{"compound": "AgAl3As2Se2", "space_group": "P-4m2", "method": "HSE06", "calculated Eg [eV]": 2.1}
{"compound": "Sr3Ga2N4", "space_group": "Pnna", "method": "an optimally tuned hybrid with spin-orbit coupling", "calculated Eg [eV]": 2.9}
{"compound": "KPt3Si", "space_group": "P6/mmm", "method": "r²SCAN", "calculated Eg [eV]": 0.0}
{"compound": "Sc2Si2O7", "space_group": "P21/c", "method": "HSE06", "calculated Eg [eV]": 6.7}
{"compound": "monoclinic HfO2", "space_group": "P21/c", "method": "evGW0", "calculated Eg [eV]": 6.4, "measured": "band gap = 6.0 eV (monoclinic, approximate)"}
{"compound": "Zn3MoN4", "space_group": "Pmn21", "method": "HSE06", "calculated Eg [eV]": 3.3}
{"compound": "MgZr2O5", "space_group": "Cmcm", "method": "DD-r²SCANH with spin-orbit coupling", "calculated Eg [eV]": 7.4}
{"compound": "NaTaN2", "space_group": "I-42d", "method": "HSE06", "calculated Eg [eV]": 3.8}
{"compound": "zircon-type yttrium chromate(V)", "method": "HSE06", "calculated Eg [eV]": 2.0}
{"compound": "KTbPdO3", "space_group": "C2/m", "method": "GW (G0W0 from r²SCAN)", "remark": "4f levels left out", "calculated Eg [eV]": 2.5}
{"compound": "Li2Sc2B2TeO10", "space_group": "P2_1/c", "method": "G0W0 with spin-orbit coupling", "calculated Eg [eV]": 6.3}
{"compound": "jervisite (NaScSi2O6)", "method": "r²SCAN", "calculated Eg [eV]": 5.6}